Simulation summary

BiSbS3 in Cc / PBEsol / theoretical smallest valence-to-conduction band gap at the same k-point 0.932 eV
Co2NiAl in Fm-3m, +0.8% uniaxial strain along [111] / PBEsol / element-resolved orbital moment for the most magnetic element 0.033 μ_B / strain energy 0.790 meV atom⁻¹ / longitudinal stress in uniaxial tension (+) or compression (−) 3.055 GPa